First-principles data

compound; symmetry; method; result; experimental value
rhombohedral TlBiS₂ (thallium bismuth disulfide); R3̄m, #166; r²SCAN+rVV10; "density 7.41 g cm⁻³; energy relative to competing phases -21 meV atom⁻¹; atomisation energy per atom 3.26 eV per atom"; -
BiAlO3; Cm; DFT (r2SCAN); "density 7.92 g cm⁻³; atomisation energy per atom 5.13 eV per atom"; BiAlO3 (perovskite, R3c): density 8.201 g/cm³ (from unit-cell volume)
monoclinic ZrTe₃ (zirconium tritelluride); P2₁/m, #11; r²SCAN+rVV10; "density 6.67 g cm⁻³; atomisation energy per atom 4.20 eV per atom; density of states at the Fermi energy 0.297 per eV per atom"; density 6970 kg/m³
orthorhombic ZrBr₂ (zirconium(II) bromide); Pmn2₁, #31; r²SCAN+rVV10; "density 5.36 g cm⁻³; energy relative to competing phases 13 meV atom⁻¹; atomisation energy per atom 4.48 eV per atom"; ZrBr2 (phase not stated): density 5 g/cm³
LaB2C6; P6/mmm; DFT (r2SCAN); "density 3.54 g cm⁻³; atomisation energy per atom 7.14 eV per atom; density of states at the Fermi energy 0.20 per eV per atom"; -
monoclinic RbNaNb₂O₆; Pm, #6; DFT (r2SCAN); "density 4.97 g cm⁻³; atomisation energy per atom 5.88 eV per atom"; -
rhombohedral CaPb₃I₈; R3̄m, #166; r²SCAN+rVV10; "density 5.54 g cm⁻³; energy relative to competing phases 1 meV atom⁻¹; atomisation energy per atom 2.94 eV per atom"; -
trigonal Sr₃H₄S₅; P3̄m1, #164; r²SCAN+rVV10; "density 2.60 g cm⁻³; energy relative to competing phases 54 meV atom⁻¹; atomisation energy per atom 3.83 eV per atom"; -
tetragonal BaAl₂Te₄; I422, #97; DFT (r2SCAN); "density 4.61 g cm⁻³; atomisation energy per atom 3.69 eV per atom"; -
tetragonal SrSn₂Bi; P4/mmm, #123; DFT (PBE); "density 7.27 g cm⁻³; energy relative to competing phases 28 meV atom⁻¹; atomisation energy per atom 3.02 eV per atom; density of states at the Fermi energy 0.73 per eV per atom"; -
orthorhombic GdFeCo₂B₂; Cmmm, #65; DFT (r2SCAN); "density 8.74 g cm⁻³; energy relative to competing phases 114 meV atom⁻¹; atomisation energy per atom 5.39 eV per atom; density of states at the Fermi energy 0.38 per eV per atom"; -
Sc2Co3Si; R-3m; DFT (PBE); "density 5.99 g cm⁻³; energy relative to competing phases 19 meV atom⁻¹; atomisation energy per atom 5.24 eV per atom; density of states at the Fermi energy 0.98 per eV per atom"; -
CuCl; Pa-3; r²SCAN+rVV10; "density 4.85 g cm⁻³; energy relative to competing phases 61 meV atom⁻¹; atomisation energy per atom 3.30 eV per atom"; "CuCl (F-43m): cohesive energy 143 kcal/mol (four-coordinate structure); CuCl (nantokite, F-43m): density 4.136 g/cm³ (synthetic)"
cubic PdPbSb; P2₁3, #198; DFT (r2SCAN); "density 9.75 g cm⁻³; energy relative to competing phases 60 meV atom⁻¹; atomisation energy per atom 3.39 eV per atom; density of states at the Fermi energy 0.50 per eV per atom"; -
monoclinic Li₂SnF₄; C2/m, #12; r²SCAN+rVV10; "density 4.05 g cm⁻³; energy relative to competing phases 72 meV atom⁻¹; atomisation energy per atom 4.27 eV per atom"; -
monoclinic Mg(ClO₂)₂ (magnesium chlorite); P2₁/m, #11; r²SCAN+rVV10; "density 2.56 g cm⁻³; atomisation energy per atom 3.00 eV per atom"; -
monoclinic YSbP₄; P2₁/m, #11; DFT (r2SCAN); "density 4.10 g cm⁻³; atomisation energy per atom 3.91 eV per atom"; -
SnNbSe2; P-6m2; r²SCAN+rVV10; "density 6.87 g cm⁻³; energy relative to competing phases 84 meV atom⁻¹; atomisation energy per atom 4.61 eV per atom; density of states at the Fermi energy 0.38 per eV per atom"; -
hexagonal Sr₂Au₂GeSi; P6̄m2, #187; DFT (r2SCAN); "density 7.42 g cm⁻³; energy relative to competing phases 17 meV atom⁻¹; atomisation energy per atom 3.89 eV per atom; density of states at the Fermi energy 0.51 per eV per atom"; -
tetragonal sodium tetrathiophosphate; P4̄2₁c, #114; r²SCAN+rVV10; "density 2.28 g cm⁻³; energy relative to competing phases -51 meV atom⁻¹; atomisation energy per atom 3.47 eV per atom"; Na3PS4 (cubic, I-43m): density 2.2 g/cm³ (approximate value)
rhombohedral LuScAs₂; R3̄m, #166; r²SCAN+rVV10; "density 7.16 g cm⁻³; energy relative to competing phases 6 meV atom⁻¹; atomisation energy per atom 5.39 eV per atom; density of states at the Fermi energy 0.10 per eV per atom"; -
rhombohedral Hg₂GeF₆; R3m, #160; DFT (r2SCAN); "density 5.47 g cm⁻³; energy relative to competing phases 72 meV atom⁻¹; atomisation energy per atom 3.16 eV per atom"; -
YBrF2; R-3m; r²SCAN+rVV10; "density 4.93 g cm⁻³; energy relative to competing phases -4 meV atom⁻¹; atomisation energy per atom 5.64 eV per atom"; -
trigonal ScNbNi₂P₁₆; P312, #149; DFT (r2SCAN); "density 3.96 g cm⁻³; atomisation energy per atom 4.10 eV per atom; density of states at the Fermi energy 0.15 per eV per atom"; -